Q: What does PBEsol ΔSCF on r2SCAN+rVV10 geometries give for a Zr atom (in C2H7NOZr; bonded to O and N, and to 3 O of the surface) of the adsorbed product of the step (O)2Zr(NMe2)2* + H2O → (O)2Zr(NMe2)(OH)* + HNMe2 (earlier: Zr(NMe2)4 binds at O-H and loses NMe2 as HNMe2, then the grafted group loses NMe2 as HNMe2 to another O-H) on ZrO2(-111) (monoclinic, hydroxylated, bridging OH at 4.5 nm⁻²) (adsorbate coverage of 0.75 per nm²) (remark: its lab check passed, but had no case like this; the product may have lower forms; less sure for a transition metal in a compound)?
A: The Zr 3d5/2 binding energy shift relative to the substrate peak is -0.31 eV.